When Pt on Ga's site in beta-Ga2O3 (C2/m) (charge +1, on the Ga site with 6 O at 1.94 to 2.07 Å) is calculated with r2SCAN, the avg. Bader charge (6 O sites, 2.0 Å from defect center) is -1.14 e, the avg. Bader charge (4 Ga sites, 3.1 Å from defect center) is 2.00 e, the net atomic charge from Bader analysis for one Ga atom 3.3 Å from the center of the defect is 1.91 e, the net atomic charge from Bader analysis for one O atom 3.4 Å from the center of the defect is -1.29 e and the avg. Bader charge (3 Ga sites, 3.4 Å from defect center) is 1.91 e.

When Lu on Hf's site next to Nb on Hf's site in monoclinic HfO2 (P21/c) (charge +1, spin 1/2, about C1 symmetry, nucleus: Hf with 7 O at 2.03 to 2.29 Å, 2.14 Å from the atom with the most spin) is calculated with r2SCAN on HSE06 geometries, the integrated spin magnetization in the atom's Voronoi volume is -0.014 electrons.

We ran r2SCAN on a Zn atom (bonded to 4 O; 2.99 Å from the defect) at an O vacancy holding two H (charge 0; as two H on metals; the missing O was bonded to 1 In and 3 Zn; nearest metals Zn at 1.8 Å, In at 1.8 Å, Zn at 2.2 Å, Zn at 2.7 Å and In at 3.2 Å) in a-In-Zn-O (cation ratio In:Zn = 1:2) (remark: not checked against measurements; a learned potential made the glass; with the core hole its sign may differ) and found that its Zn 1s binding energy shift in the initial-state approximation, relative to the Zn mean in the pristine film is -0.08 eV and its initial-state contribution to the Zn 1s binding energy shift, referenced to the same atom with no defect present is -0.04 eV.

We ran RPBE + defect scattering theory on S on Al's site near Al on Ru's site in RuAl (Pm-3m) (remark: not checked against measurements) and found that its specific residual resistivity (dilute limit) is 11.0 μΩ cm per at.%.

We ran r2SCAN on HSE06 geometries on a H interstitial defect complexed with Hf at the Y position (H_i–Hf_Y) in cubic Y2O3 (Ia-3, No. 206) (charge +1, spin 1/2, on the Y site with 6 O at a mean 2.28 Å, about C1 symmetry, nucleus: Y with 6 O at 2.26 to 2.33 Å and 1 H at 2.41 Å, 2.41 Å from the atom with the most spin) (remark: this charge is never the stable one; the isotropic part lacks core polarization) and found that its ⁸⁹Y isotropic hyperfine coupling constant is 8.60 MHz and its anisotropic ⁸⁹Y hyperfine parameter b (A∥ = a + 2b) is -0.09 MHz.

When the reaction Na-O + H2 → Na-H + H-O of one molecule with one Na-O bond in Na2Si2O5 (amorphous) (at one 2.23 Å bond picked as typical, with the attacked Na bonded to 5 O, and the leaving O to 1 Si and 3 Na at angles of 97°, 97° and 134° to the bond) is calculated with rev-vdW-DF2 on r2SCAN+rVV10 geometries (remark: the same calculation in r2SCAN+rVV10 missed its lab check on reaction energies; a learned potential made the glass; other bonds change too; the search is unsure in glasses with a metal; the attacked bond doesn't fully break), the net reaction energy E_rxn (reference: molecule in vacuum and empty glass matrix, negative values favorable) is 1.57 eV.

When gaseous SiF2(NEt2) (name: (diethylamido)difluorosilicon) is calculated with binary-encounter-Bethe (BEB) theory on Hartree-Fock orbitals with an ωB97M-V threshold (remark: this method missed its lab check), the maximum of the total ionization cross section σ_ion(E) for electron collisions is 16.3 Å².

When diffusion of oxygen in bulk ruthenium is calculated with RPBE+D4 (remark: the same calculation in r2SCAN missed its lab check), the Q (formation + migration) is 0.96 eV.

When the reaction H* + H* → H2(g) (recombinative desorption) at facing atoms of two dimer rows (Ge-H and Sn-H) on otherwise clean Ge(001)-2×1 (2.56 nm² cell) is calculated with r2SCAN+rVV10 (remark: this method missed its lab check on barriers), the energy barrier is 1.50 eV and the backward barrier from the adsorbed products is 1.02 eV.

We ran rev-vdW-DF2 on migration of the O atom deeper into NiAl at its Al-terminated (100) surface (1.5 O atoms/nm², from its most stable site on the surface to that up to 2.15 Å deep) (remark: not checked against measurements; run without spin, though it may be magnetic) and found that its overall energy barrier without zero-point correction is 3.14 eV, its barrier zero-point correction ΔZPE is -0.03 eV and its attempt frequency at 300 °C is 5e+12 s⁻¹.

We ran HSE06 on r2SCAN geometries on an O atom (bonded to 4 Zn; 3.04 Å from the defect) at interstitial H (charge -1; as H on metal; nearest metals Zn at 1.7 Å, Ga at 1.8 Å, In at 2.6 Å, Ga at 3.0 Å and Zn at 3.0 Å) in amorphous phase of In-Ga-Zn-O with 2:1:3 cation stoichiometry (remark: such values missed their lab check; a learned potential made the glass; usually not the lowest form at this charge) and found that its electric quadrupole coupling constant C_Q of the O-17 nucleus is -1.79 MHz.

We ran r2SCAN on Y-substituted Pbca HfO2 (antipolar orthorhombic), Y/(all cations) = 6.25%, compensating O vacancy site fraction = 1.56% (clamped to the polar phase's (001) plane at -1% biaxial strain, in its own lowest orientation, one quasi-random Hf30Y2O63 cell) (remark: not checked against measurements) and found that its total energy relative to the ferroelectric orthorhombic (Pca2_1) film is -16.2 meV per formula unit.

We ran PBEsol at r2SCAN's lattice on a C interstitial defect complexed with S at a substitutional site (C_i–S_Si) in Si-I (charge +1, Cs symmetry, local vibrational mode: the 2nd highest of 2) and found that its harmonic frequency calculated in the 64-atom host supercell with one k-point is 779 cm⁻¹.

When Si at the Zr position complexed with C at the O position (SiZr–CO) in baddeleyite (ZrO2) (in its lowest form at each charge) is calculated with HSE06 (remark: not checked against measurements), the Ω_rel for q = +2 with E_F at the valence-band maximum is -1.8 Å³, the relaxation volume for q = +2, E_F at the CBM is -2.9 Å³, the dΔE_f/dε for (001) in-plane biaxial strain (positive in tension), q = +2, ε_F = 0 at the VBM is -19 meV/% and the slope of defect formation energy vs. tensile strain, uniaxial stress along [100], charge +2, Fermi level at the valence band edge is -47 meV/%.

When the aqueous cleavage of the Si-O bond of SiF3-OSiH3 (a cluster model of SiO2) by HF2⁻ (2 further explicit waters, etchant at 1 mol/L, an alternative to the lowest path found, associative path) is calculated with ωB97M-V/SMD//B3LYP-D4 (remark: this method missed its lab check; rough, as a constrained structure stands in for a saddle), the largest free energy barrier at 25 °C measured from the reactants or any preceding minimum is 28.2 kJ/mol.

We ran r2SCAN on H_i near the interface between amorphous SiO2 and β-Ga2O3(-201) (5.9 Å into the amorphous SiO2 from interface 2, bonded to 1 O at charge +1, bonded to 1 Si at charge -1, Fermi level at the VBM of β-Ga2O3, against H2 molecules) (remark: one site in one model; its depth differs with its charge; not checked against measurements) and found that its E_form(q = +1) is -1.89 eV.

When cubic AlAs (F-43m, No. 216) (under a constant hydrostatic pressure of 4 GPa, in tension along [100], other stresses relaxed, stress and strain counted from the hydrostatic state) is calculated with RPBE (remark: past the first instability in r2SCAN), the true axial stress σ_t under 27.5% tensile strain is 23.4 GPa, the true axial stress σ_t under 30% tensile strain is 23.9 GPa, the true axial stress σ_t under 32.5% tensile strain is 23.6 GPa and the true axial stress σ_t under 35% tensile strain is 21.2 GPa.

When Ga on Si's site near the interface of amorphous SiO2 on amorphous InGaZnO4 (1.0 Å into the amorphous SiO2 from interface 2, at a site bonded to 4 O) is calculated with HSE06 (remark: one site in one model), the net magnetic moment (spin only) in charge state 0 is 1 μB, the shortest bond length of the Ga atom, to O, charge state 0 is 1.809 Å, the atomic charge of Ga in the intrinsic atomic orbital basis, charge state 0 is 1.22 e and the max. Hirshfeld spin per atom (O, q = 0) is 0.71 μB.

We ran r2SCAN on an O atom (bonded to 2 Ga and 1 Zn; to 2 Ga and 2 Zn without the defect; 2.19 Å from the defect) at an O vacancy (charge +2; the missing O was bonded to 2 Ga and 2 Zn; nearest metals Ga at 2.2 Å, Zn at 2.4 Å, Zn at 2.5 Å, Ga at 2.6 Å and Ga at 3.2 Å) in amorphous Ga-Zn oxide (Ga:Zn = 1:1) (remark: such values missed their lab check; a learned potential made the glass) and found that its electric quadrupole coupling constant C_Q of the O-17 nucleus is 5.45 MHz and its quadrupolar asymmetry is 0.85.

We ran r2SCAN on a single interstitial Ni atom in a-Ta3N5 (charge +3, mean over cells' lowest sites) (remark: a learned potential made the glass) and found that its net Bader charge of Ni is 1.03 e and its total spin magnetic moment is 1 μB.

We ran PBEsol on HSE06 geometries on C at a substitutional site complexed with Bi at a substitutional site (CGe–BiGe) in Ge-I (at the measured lattice, charge 0, spin 1/2, about C3v symmetry, nucleus: Ge with 4 Ge at 2.45 Å, 10.5 Å from the atom with the most spin, mean of 3 alike) (remark: the isotropic part lacks core polarization) and found that its isotropic ⁷³Ge hyperfine constant is -9.05 MHz and its b(⁷³Ge) (hyperfine tensor with A∥ = a + 2b) is -0.17 MHz.

We ran PBEsol on wurtzite ZnO doped with 25% Cd on the cation sites ((0001) film at -1% biaxial strain, one quasi-random Zn36Cd12O48 cell, lowest unconstrained path found for polarization reversal in 48 formula units) (remark: not checked against measurements) and found that its transition-state energy for polarization switching, relative to the initial polar state is 57.7 meV per formula unit.

When the band of the bend of OH bonded to Si (the lower in wavenumber of 2 such; one mode per cell) at the reacting site after the step O-SiMe3* + SiH(NMe2)3 → O-SiH(NMe2)2* + SiMe3(NMe2) (earlier: SiMe3(NMe2) binds at O-H and loses NMe2 as HNMe2) on α-cristobalite SiO2(101) surface with 4.9 single silanol groups per nm² (1.6 nm² cell) is calculated with rev-vdW-DF2 (remark: such values missed their lab check in r2SCAN+rVV10; the product may have lower forms), the harmonic vibrational frequency is 1033 cm⁻¹.

When the 14 O atoms (those within 4 Å of the defect) at an O vacancy holding one H (charge +1; as H on metal; the missing O was bonded to 2 In and 2 Ga; nearest metals Ga at 2.1 Å, In at 2.2 Å, Ga at 2.4 Å, In at 2.9 Å and In at 3.4 Å) in a-In-Ga-O (cation ratio In:Ga = 1:1) is calculated with r2SCAN (remark: not checked against measurements; a learned potential made the glass; the structure isn't a minimum in HSE06; without the cell's charged background, about 0.2 eV higher per unit of positive charge), the average initial-state O 1s BE shift vs. the same atoms in the defect-free cell is 0.28 eV.

We ran ωB97X-D3(BJ) on the transition state of the gas-phase abstraction Sc(Me-amd)3 + H → Sc(CH3NC(CH3)NCH2)(Me-amd)2 + H2 (doublet path; Me-amd: N,N'-dimethylacetamidinate) and found that its breaking C–H bond length is 1.22 Å, its Mayer bond order for the C-H bond being cleaved is 0.68, its forming H-H bond distance is 1.14 Å and its MBO of the forming H–H bond is 0.26.

When Co diffusing by the vacancy mechanism in cubic OsAl (Pm-3m, No. 221) (on Al's site, paired with a vacancy of Al) is calculated with optB86b-vdW on r2SCAN geometries (remark: not checked against measurements; an upper bound; activation energies built on it missed their lab check), the migration barrier in all three dimensions is 3.80 eV and the energy of the highest solute–vacancy exchange transition state above the lowest-energy solute–vacancy pair is 1.88 eV.

When the band of the symmetric N-C stretch of CH3 bonded to N (the lower in wavenumber of 2 such; one mode per cell) at the reacting site after the step Hf(NMe2)4 → Hf(NMe2)3* + NMe2* on pristine AlN(10-10) (0.9 nm² cell) is calculated with rev-vdW-DF2 (remark: not checked against measurements; the product may have lower forms), the absolute IR intensity A per cell (E-field perpendicular to the surface) is 2.4 km/mol.

When Al(OH)2(H2O)–AsH2 + H2O (aqueous Al–As cleavage, AlAs cluster model) (3 further explicit waters, in pure water, an alternative to the lowest path found, hydrolysis) is calculated with LC-ωPBE-D3(BJ)/SMD//B3LYP-D4 (remark: this method missed its lab check; the metal has fewer neighbors than in many solids, so may react far more easily than its film; the metal may hold too few waters; ωB97M-V's barriers on metals are below measured ones), the largest free energy barrier at 25 °C measured from the reactants or any preceding minimum is 46.3 kJ/mol.

When Co(CH2CHCH2)(CO)3 + SiHCl3 → Co(SiCl3)(CO)3 + CH3CHCH2 (silylation, gas phase) is calculated with ωB97X-D3(BJ), the Co–C interatomic distance for the bond that reacts in the first reactant is 1.99 Å, the Mayer bond order (MBO) of the reactive Co–C bond in the first reactant is 1.93, the Co Hirshfeld charge (first reactant) is -0.02 e, the length of the reacting H–Si bond in the second reactant is 1.47 Å and the Mayer bond order of the second reactant's reacting hydrogen–silicon bond is 0.94.

We ran r2SCAN on HSE06 geometries on Pd on Ga's site in wurtzite GaN (P63mc) (charge +1, spin 1, about C3v symmetry, nucleus: Ga with 4 N at 1.93 to 2.00 Å, 3.23 Å from the atom with the most spin, mean of 3 alike) (remark: the isotropic part lacks core polarization; in a test radical the isotropic part was over 25% off the all-electron value) and found that its A_iso(⁶⁹Ga) is 8.44 MHz and its ⁶⁹Ga anisotropic hyperfine parameter b (A∥ = a + 2b) is 1.41 MHz.

We ran r2SCAN+rVV10 on a C atom (bonded to 3 H and C; one of 4 alike) of intact adsorbed Zr(NEtMe)4 on clean NiSi(010) slab (Miller indices referred to the Pnma cell with b shortest) (coverage 0.44 per nm²) (remark: the thin slab distorts; the surface is metastable, as it has a lower form; partly dissociated, with a bond stretched by over 18%) and found that its r(C-H) is 1.09 Å, its r(C-C) is 1.51 Å and its height relative to the topmost heavy atom of the surface before adsorption is 2.8 Å.

We ran ωB97M-V//ωB97X-D3(BJ) on gaseous Cu(OH)(iPr-amd) (name: (N,N'-diisopropylacetamidinato)(hydroxo)copper) and found that its ΔE for cation relaxation from the neutral equilibrium structure is -0.22 eV and its E_anion(relaxed) − E_anion(vertical attachment) for an anion that rearranges is -1.28 eV.